Calculated properties

1. magnesium zinc sulfide (MgZn2S3) (Cmc2_1): HSE06 with spin-orbit coupling where it matters, at 300 K HSE06 electron DOS mass 0.23 m0
2. 2H-aluminum nitride: HSE06 with spin-orbit coupling where it matters, at 300 K HSE06 electron DOS mass 0.31 m0
3. magnesium zinc sulfide (Mg2ZnS3) (Cmc2_1): HSE06 with spin-orbit coupling where it matters, at 300 K HSE06 electron DOS mass 0.25 m0
4. magnesium gallium selenide (Mg3Ga2Se6) (R3): HSE06 with spin-orbit coupling where it matters, at 300 K HSE06 electron DOS mass 0.26 m0
5. AlGeSe (R-3m): HSE06 with spin-orbit coupling where it matters, at 300 K HSE06 electron DOS mass 1.72 m0
6. indium aluminum nitride (In2AlN3) (Cmc2_1): HSE06 with spin-orbit coupling where it matters, at 300 K HSE06 electron DOS mass 0.18 m0
7. AlGeTe3 (R-3), carriers: electrons: HSE06 with spin-orbit coupling where it matters, at 300 K HSE06 electron DOS mass 1.19 m0
8. Ruddlesden-Popper Ba2SnO4 (I4/mmm): HSE06 with spin-orbit coupling where it matters, at 300 K HSE06 electron DOS mass 0.38 m0
9. indium gallium nitride (InGa2N3) (Cm): HSE06 with spin-orbit coupling where it matters, at 300 K HSE06 electron DOS mass 0.16 m0